Calculated properties

compound; symmetry; case; functional; remark; energy of substitution [eV]
trigonal Al2LaGe2; P-3m1; lutetium-on-lanthanum substitution (LuLa), 1 of 6 replaced; rev-vdW-DF2; -; 0.87
trigonal Cd2BaP2; P-3m1; sulfur-on-phosphorus substitution (SP), 1 of 12 replaced; LDA; doubtful: it includes the strain energy of another functional's geometry; -0.63
SrPd2Ge2; I4/mmm; Ga substituting for Ge, 1 in 10; PBEsol; -; 0.01
LiOs2AgO6; R32; B substituting for O (next to 1 Li and 2 Os), 1 in 24; PBEsol; -; 3.50